Computed values

crystal & space group & case & method & remark & result \\
\hline
interstitial H near SiO$_2$ on the (0001)/(000-1) faces of 4H-SiC, model 3 & - & 1.4 Å past interface 1 into amorphous SiO$_2$ on the 4H-SiC(0001) Si face, bonds to 1 C when charged +1, to 1 C when charged -1 & HSE06 & one site in one model; shallow levels aren't counted; its rebonding leaves an atom further out short of a bond & trap charge state in equilibrium with E$_F$ at E$_v$ of 4H-SiC 1 e; stable defect charge in the n-type limit (E$_F$ = E$_{CBM}$) of 4H-SiC -1 e \\
ditungsten carbide (W$_2$C) & P-31m & N interstitial, another low-energy configuration, substitutional N on the C sublattice with the ejected C left off-lattice, N with 6 W and 1 C neighbors and 0.23 Å from the closest C site of the perfect crystal & r2SCAN & - & QTAIM atomic charge q(N) -1.59 e; volume of the N atom's Bader basin 8.6 Å^3 \\
β-Ga$_2$O$_3$:Ta (C2/m) with [Ta] = 3.2×10²¹ cm⁻³ (8.33% of the Ga sites) & - & neutral dopant in a periodic supercell, site coordinated by 6 O, undoped r2SCAN lattice parameters, C$_s$ site symmetry, without SOC & LAK on r2SCAN geometries & not checked against measurements; dopant states pin the Fermi level, so the carrier count is an estimate & supercell magnetic moment per dopant atom 1.34 μB; local magnetic moment of Ta 0.95 μB; magnetic moment μ$_{NN}$ on the neighbors of Ta 0.02 μB \\
InGaZnO$_4$ (space group R3m) doped with 1.4×10²¹ cm⁻³ Sb on 11.1% of the Zn sites & - & host crystal with unmixed Ga and Zn layers at its undoped r2SCAN lattice constants, regularly spaced neutral dopants on sites with mirror symmetry only, without spin-orbit effects & TASK on r2SCAN geometries & not checked against measurements; another form is close in energy, and other methods may prefer it & E$_F$ − E$_C$ (undoped host with the same number of electrons in jellium) 1.262 eV \\
Zr substituting for Ni at the Σ5 (310)[001] symmetric tilt grain boundary in CsCl-type NiAl & - & GB area per Zr atom 0.52 nm², pulled perpendicular to the GB at 0 K with Poisson contraction suppressed, GBs spaced 13 Å apart in a 112-site bicrystal of minimum transverse size 5.7 Å & r2SCAN & not checked against measurements; usually a few % past an instability & theoretical tensile strength from the maximum of the normal stress–strain curve 18.4 GPa \\
H$_3$PO$_4$ attack on a Sc(OH)F(H$_2$O)-OSc(OH)$_2$(H$_2$O) cluster representing Sc$_2$O$_3$ with Sc–O bond rupture in aqueous medium & - & 3 added explicit waters, c(etchant) = 1 mol/L, via initial addition of the new group to the metal & ωB97M-V/SMD//B3LYP-D4 & this method missed its lab check; includes the metal's uptake of water; the metal may hold too few waters; forms with a further bridge, which can be much lower, were left out & ΔG$_{PC}$ relative to isolated reactants (T = 25 °C) -119.6 kJ mol⁻¹ \\
the reaction CuI* → Cu* + I* on Al-terminated θ-CuAl2(001) precovered with 6.2 C2H5 per nm² & - & 1.46 nm² cell & harmonic transition-state theory on rev-vdW-DF2 & this method missed its lab check on clean surfaces' barriers; the layer has a lower arrangement that the search missed; the barrier may be too high, as the path starts above the reactants' lowest state; the saddle has no imaginary mode on a rigid slab; the surface itself rearranges & log10(reaction probability per collision from the gas) at 300 °C, site blocking by the layer ignored 0.0 \\
SiO$_2$/Si$_{0.75}$Ge$_{0.25}$(110) strained to Si & - & Si dangling bond (backed by three Si, a centre of the Pb family) near the interface, 0.7 Å into the Si0.75Ge0.25 from interface 2, total charge -1, reaction: Si-H + H in a bond of the channel → bare Si + H2 & HSE06 & one path at one site in one model; the bonds that change differ from those named; this method missed its lab check & ΔE$_{rxn}$ -0.14 eV \\
CH2OH adsorbed on Ru(0001) precovered with 2.5 acac per nm² & - & 1.59 nm² cell, acac: acetylacetonate & RPBE//rev-vdW-DF2 & the same calculation in rev-vdW-DF2 missed its lab check on clean surfaces & E$_f$ [CH$_4$(g)/H$_2$O(g)/H$_2$(g) reference] 1.70 eV \\
β-ZrF$_4$ (-111) surface & - & reaction Zr* + 4 F* + SiH4(g) → Zr vacancy + ZrHF3(g) + SiH3F(g) at a top Zr atom (originally bonded to 6 F), surface unit cell of 1.80 nm² & rev-vdW-DF2//r2SCAN+rVV10 & r2SCAN+rVV10 missed its lab check on which materials etch & overall reaction energy per atom removed 3.13 eV \\
the gas-phase reaction TaCl5(NH3) → TaCl5 + NH3 & - & - & a collision-limit estimate on ωB97M-V//PBE0-D3(BJ) & not checked against measurements & upper-limit estimate of log10(k$_∞$ / s⁻¹) at T = 200 °C 4.4; upper-limit estimate of log10(k$_∞$ / s⁻¹) at T = 300 °C 6.7; upper-limit estimate of log10(k$_∞$ / s⁻¹) at T = 400 °C 8.2 \\
S-for-anion substituted Pca21 HfO$_2$, 6.25% of the anion sites & - & at zero stress, Hf$_{32}$O$_{60}$S$_4$ supercell without domain walls, tensor axes: 1 long axis, 3 along P (P = 0 in fluorite) & r2SCAN+rVV10 & not checked against measurements & piezoelectric strain constant d$_{33}$ -3.9 pm/V; piezoelectric strain constant d$_{31}$ -0.1 pm/V; piezoelectric strain constant d$_{32}$ -3.8 pm/V; piezoelectric strain constant d$_{15}$ -3.0 pm/V; piezoelectric strain constant d$_{24}$ 8.0 pm/V; d33,f (clamped film, along c) -5.35 pm/V \\
cubic cadmium telluride & - & As incorporated on the Cd sublattice & r2SCAN+rVV10 & - & no. of unpaired e⁻ (charge +1) 0.0; no. of unpaired e⁻ (charge 0) 1 \\
boron nitride (BN) & F-43m & B recoil, 184-atom simulation box at 0 K, individual trajectory at recoil energy 117 eV, 4 bonded N neighbours, impulse along [-1 1 0.2] at 43° to the direction towards one of them, B atom 2.5 Å forward along the recoil axis and 0.3 Å off it & r2SCAN molecular dynamics & - & recoil atom kinetic energy after 257.2 fs 0.60 eV \\
bare Mo(110) & - & band of the rock of CH2 bonded to C and Ru (mixed with the rock of CH3 bonded to C; the lower in wavenumber of 2 such; one mode per cell) at the reacting site after the step Ru(dmbd)(CO)3 → Ru(dmbd)(CO)2* + CO* (dmbd = 2,3-dimethylbutadiene), 1.1 nm² cell & PBEsol & not checked against measurements; the product may have lower forms & IR band intensity per simulation cell (electric field along the surface normal) 1.5 km/mol \\
Al,Ta-codoped polar orthorhombic ZrO$_2$ (Pca2₁) with 6.25% Al and 6.25% Ta on the cation sites & - & (001) film under -2% biaxial strain, one quasirandom Zr$_{28}$Al$_2$Ta$_2$O$_{64}$ supercell, lowest of the unconstrained polarization-reversal paths found, 32 f.u. reversed & HSE06 on r2SCAN+rVV10 geometries & not checked against measurements & ferroelectric switching energy barrier 24.3 meV per formula unit \\